DFT results

PBEsol predicts that the band of the rock of CH3 bonded to Si (mixed with the antisymmetric Si-C stretch of CH3 bonded to Si; the 2nd highest in wavenumber of 3 such; 2 modes per cell) at the reacting site before the step O-SiMe3* + SiH(NMe2)3 → O-SiH(NMe2)2* + SiMe3(NMe2) (earlier: SiMe3(NMe2) binds at O-H and loses NMe2 as HNMe2) on (101)-oriented alpha-cristobalite SiO2 with 4.9 Q3 Si-OH surface sites per nm² (1.6 nm² cell) (remark: not checked against measurements; rough, from few k-points) has an IR intensity per cell summed over both in-plane directions of 96 km/mol.